First-principles data

| compound | method | remark | result |
|---|---|---|---|
| BeIn in contact with HfO<sub>2</sub> | r2SCAN with HSE06 band edges | a learned potential made the glass; doubtful | Schottky barrier Φ<sub>p</sub> 4.24 eV |
| Si<sub>0.5</sub>Ta<sub>0.5</sub>O<sub>1.93</sub>N<sub>0.21</sub>/4H-SiC stack | r2SCAN with hybrid band edges | a learned potential made the glass | hole barrier height 2.09 eV |
| Pt<sub>3</sub>Tc in contact with Al<sub>2</sub>O<sub>3</sub> | r2SCAN with HSE06 band edges | a learned potential made the glass; doubtful | Schottky barrier Φ<sub>p</sub> 3.27 eV |
| Zr3Ti on amorphous HfO2 | r2SCAN with HSE06 band edges | a learned potential made the glass; doubtful | Schottky barrier Φ<sub>p</sub> 4.31 eV |
| Im-3m K(111) on R-3m Bi2Se3(0001) | r2SCAN+rVV10 with HSE06 band edges | this method failed a lab check: a barrier's change between two metals on one substrate | Schottky barrier Φ<sub>p</sub> 1.48 eV |
| Ca (111) [Fm-3m] contact to PoO<sub>2</sub> (111) [Fm-3m] | r2SCAN+rVV10 with HSE06 band edges | this method failed a lab check: a barrier's change between two metals on one substrate | Schottky barrier Φ<sub>p</sub> 2.58 eV |
| Mn<sub>3</sub>Hf in contact with SiO<sub>2</sub> | r2SCAN with HSE06 band edges | a learned potential made the glass; doubtful | Schottky barrier Φ<sub>p</sub> 5.28 eV |
| Zn<sub>3</sub>Ag in contact with HfO<sub>2</sub> | r2SCAN with HSE06 band edges | a learned potential made the glass; doubtful | Schottky barrier Φ<sub>p</sub> 3.85 eV |
| Ca<sub>3</sub>Mn in contact with HfSiO<sub>4</sub> | r2SCAN with HSE06 band edges | a learned potential made the glass; doubtful | Schottky barrier Φ<sub>p</sub> 5.26 eV |
| Mn<sub>3</sub>Zn in contact with HfO<sub>2</sub> | r2SCAN with HSE06 band edges | a learned potential made the glass; doubtful | Schottky barrier Φ<sub>p</sub> 3.98 eV |
| Al<sub>0.6</sub>Hf<sub>0.4</sub>O<sub>1.7</sub>/GaN stack | r2SCAN with hybrid band edges | a learned potential made the glass | hole barrier height 1.29 eV |
| Al3Pb on amorphous Al2O3 | r2SCAN with HSE06 band edges | a learned potential made the glass; doubtful | Schottky barrier Φ<sub>p</sub> 4.73 eV |
| MoTi on amorphous SiO2 | r2SCAN with HSE06 band edges | a learned potential made the glass; doubtful | Schottky barrier Φ<sub>p</sub> 5.37 eV |
| Ru<sub>3</sub>Cu in contact with Al<sub>2</sub>O<sub>3</sub> | r2SCAN with HSE06 band edges | a learned potential made the glass; doubtful | Schottky barrier Φ<sub>p</sub> 3.94 eV |
| RuSb in contact with SiO<sub>2</sub> | r2SCAN with HSE06 band edges | a learned potential made the glass; doubtful | Schottky barrier Φ<sub>p</sub> 4.78 eV |
| Al<sub>0.6</sub>Y<sub>0.4</sub>O<sub>1.5</sub>/GaN stack | r2SCAN with hybrid band edges | a learned potential made the glass | hole barrier height 1.44 eV |